First-principles data

At the PBEsol level, Al4RhIr2 [P2/m, No. 10] shows a heat of formation of -0.8 eV/atom.